Simulation summary

BaGe5 (#74), (011) surface, terminated by Ge over Ge and Ge / DFT (r2SCAN) / azimuthally averaged tensile surface stress: 0.5 N/m
corundum (Al2O3), Ga–Mg defect pair (GaAl–MgAl) / hybrid DFT (HSE06) (remark: some electrons of Ga_Al–Mg_Al(-3) may be the host's own) / μ_spin(q = -3): 0 μB
Zr6PtSb2 (#189), (11-20) surface, terminated by 2 Zr over PtSb2 / DFT (r2SCAN) / WF: 3.23 eV
InAlP2 (I-42d), interstitial P, in the growth that favours it most / r2SCAN with HSE06 band edges (remark: further charges may be stable) / formation energy with the Fermi level at midgap: 3.22 eV
alpha-GaTe, F substituting for Te (FTe), site 4i at 0.04 0 0.33 / r2SCAN+rVV10 with HSE06 band edges / emission bandwidth at 300 K for electron capture by a center of charge +1: 0.37 eV
NiMnSc2O6 (#14), (010) surface, terminated by O over O and Sc / r2SCAN+U / change in distance of the outermost O atoms from the slab midplane on relaxation: -0.20 angstrom
sinoite (Si2N2O), vacancy–H defect pair (V_Si–H_i) / hybrid DFT (HSE06) (remark: the host may rearrange around v_Si–H_i(+1); the host may rearrange around v_Si–H_i(0); v_Si–H_i(0) may not be converged) / metastable (0/+1) CTL above the VBM: 1.98 eV / metastable (0/+1) CTL below the CBM: 4.62 eV
CaIrIn2Ga2 (#51), (001) surface, terminated by Ca over 2 In / DFT (r2SCAN) / change in distance of the outermost Ca atoms from the slab midplane on relaxation: -0.20 angstrom
GaN, diffusion of interstitial P, wurtzite, q=+3 / CCSD(T) embedded in RPA+ (remark: this method missed its lab check) / migration energy barrier Em within the (0 0 1) plane: 1.18 eV
FePd0.75Ni0.25 (#123), randomly substituted solid solution / DFT (r2SCAN) / heat of formation: -0.10 eV per atom
BaAl(BO3)F2 (#190), hole self-trapping / DFT (r2SCAN) / polaron self-trapping energy: 1.19 eV / level position above the VBM: 2.91 eV / distortion energy E_dist: 1.72 eV / activation energy for hopping: 0.29 eV
Cs2WS4 (#62), (100) surface, terminated by CsS over CsS2 / r2SCAN+rVV10 / filled surface-state level above Ev: 0.12 eV / azimuthally averaged tensile surface stress: 0.2 N/m
InGaZnO4 (#10), Hf–vacancy defect pair (HfIn–VGa), an ordered alloy / DFT (r2SCAN) (remark: Hf_In–v_Ga can rearrange into a lower defect; v_Ga can rearrange into a lower defect) / association energy for Hf_In^{+1} + V_Ga^{-3} ⇌ (Hf_In-V_Ga)^{-2} (positive = bound): 1.13 eV
Ga2SiSe (#122), vacancy on the Si sublattice (VSi) / hybrid DFT (HSE06) (remark: further charges may be stable) / (0/+2) CTL above the VBM: 0.53 eV / (0/+2) CTL below the CBM: 1.22 eV / (-1/0) CTL above the VBM: 0.62 eV / (-1/0) CTL below the CBM: 1.14 eV / (-2/-1) CTL above the VBM: 0.79 eV / (-2/-1) CTL below the CBM: 0.96 eV
β-Ga2O3, Ti–Zr defect pair (TiGa–ZrGa) / PBE0 / association energy for Ti_Ga^{+1} + Zr_Ga^{+1} ⇌ (Ti_Ga-Zr_Ga)^{+2} (positive = bound): -0.29 eV / association energy for Ti_Ga^{0} + Zr_Ga^{+1} ⇌ (Ti_Ga-Zr_Ga)^{+1} (positive = bound): 0.09 eV
Sr5Nb4O15 (#165), (10-10) surface, terminated by O over Sr2NbO2 / DFT (r2SCAN) / surface energy per unit area: 1.10 J/m2
rhombohedral YOF (#166), native O interstitial (O_i) / r2SCAN with HSE06 band edges / (+1/+2) CTL above the VBM: 1.03 eV / (+1/+2) CTL below the CBM: 5.61 eV / (0/+1) CTL above the VBM: 1.17 eV / (0/+1) CTL below the CBM: 5.47 eV / (-1/0) CTL above the VBM: 2.55 eV / (-1/0) CTL below the CBM: 4.09 eV
H-type La2Si2O7 (#2), vacancy on the La sublattice (VLa), site 2i at 0.24 0.72 0.35 / r2SCAN with HSE06 band edges (remark: further charges may be stable) / emission bandwidth at 300 K for electron capture by a center of charge -2: 0.77 eV
Ni21Ge2B6 (#225) / DFT (r2SCAN) / shortest Ni–B bond length: 2.06 angstrom / shortest Ni–Ge bond length: 2.35 angstrom / nearest-neighbour spacing d(Ni–Ni): 2.40 angstrom
chalcopyrite BeGeN2, C substituting for N (CN) / r2SCAN with HSE06 band edges / unpaired-electron count n_unp at a net charge of +1: 2 / unpaired-electron count n_unp at a net charge of 0: 1 / unpaired-electron count n_unp at a net charge of -1: 0.00
Cu2S (#96), O substituting for S (OS) / hybrid DFT (HSE06) / (-2/0) CTL above the VBM: 1.60 eV / (-2/0) CTL below the CBM: 0.14 eV
MgZn3O4 (#31), Li substituting for Zn (LiZn), site 4b at 0.25 0.33 0.5 / r2SCAN with HSE06 band edges (remark: further charges may be stable) / (-1/0) CTL above the VBM: 0.81 eV / (-1/0) CTL below the CBM: 2.40 eV
YNi2Ge2 (#139), (101) surface, terminated by a half-occupied layer of Y over Ni / DFT (r2SCAN) / surface energy per unit area: 1.60 J/m2
Na2PtH6 (#225), native H interstitial (H_i) / r2SCAN with HSE06 band edges / unpaired-electron count n_unp at a net charge of +1: 0.00 / unpaired-electron count n_unp at a net charge of 0: 1 / unpaired-electron count n_unp at a net charge of -1: 0.00